a layer of atomic F on the Pt(111) surface, 4.2 F atoms/nm² / BEEF-vdW on rescaled rev-vdW-DF2 geometries (remark: the same calculation in rev-vdW-DF2 missed its lab check on pure metals) / per-F average adsorption energy relative to gaseous HF minus one-half gaseous H2, negative if exothermic: 0.76 eV
atomic F adlayer on the Al-terminated NiAl(100) surface, 4.5 F atoms/nm² / RPBE on rescaled rev-vdW-DF2 geometries (remark: the same calculation in rev-vdW-DF2 missed its lab check on pure metals; the clean slab may be magnetic; metastable, as a structure with another adatom moved lies lower) / per-F average adsorption energy relative to gaseous HF minus one-half gaseous H2, negative if exothermic: -1.87 eV
layer of atomic F on the Si-terminated C49-TiSi2(021) surface, axes a < c < b, 4.9 F atoms/nm² / BEEF-vdW on rescaled rev-vdW-DF2 geometries (remark: the same calculation in rev-vdW-DF2 missed its lab check on pure metals; the real surface would probably be partly covered by its own adatoms) / per-F average adsorption energy relative to gaseous HF minus one-half gaseous H2, negative if exothermic: -1.26 eV